Computed values

- amorphous InGaZnO4 of low density (4.75 g/cm³), Zn atom (bonded to 4 O; 3.84 Å from the defect) at an O vacancy (charge 0; the missing O was bonded to 1 In and 2 Ga; nearest metals In at 1.6 Å, Ga at 1.6 Å, Ga at 2.5 Å, Ga at 3.3 Å and Ga at 3.6 Å): LAK on r²SCAN geometries (remark: such values missed their lab check; a learned potential made the glass; includes a lasting rearrangement of the glass) ⁶⁷Zn quadrupole coupling constant (C_Q) 32.1 MHz